Computed values

[DFT (r2SCAN)] silicon dioxide [No. 15], (100) surface plane: E_surf = 1.56 J m⁻²; vs measured: SiO2 (amorphous): mean surface energy = 0.27 J/m² (surface enthalpy)